crystal & symmetry & theory & result \\
\hline
Ag2ZrF8 & No. 97 & DFT-r2SCAN & volume per atom 14.5 Å3/atom \\
Zr5Ge4 & No. 193 & DFT-r2SCAN & magnetic moment per atom 0.00 Bohr magnetons per atom \\